HSE06 on r2SCAN geometries predicts that an O atom (bonded to 2 In and 1 Ga; 3.42 Å from the defect) at an O vacancy (charge +2; the missing O was bonded to 2 In, 1 Ga and 1 Zn; nearest metals In at 2.1 Å, Ga at 2.4 Å, In at 2.7 Å, Zn at 2.7 Å and In at 3.5 Å) in amorphous phase of In-Ga-Zn-O with 2:1:1 cation stoichiometry (remark: such values missed their lab check; a learned potential made the glass) has a quadrupole coupling C_Q of ¹⁷O of 5.45 MHz.

r2SCAN gives an O atom (bonded to 4 In; 3.56 Å from the defect) at an O vacancy (charge +2; the missing O was bonded to 3 In and 1 Ga; nearest metals In at 2.1 Å, In at 2.2 Å, In at 2.6 Å, Ga at 2.6 Å and In at 3.6 Å) in amorphous In-Ga oxide (In:Ga = 3:1) (remark: such values missed their lab check; a learned potential made the glass) a quadrupole coupling C_Q of ¹⁷O of 2.47 MHz and a field-gradient asymmetry η of 0.26.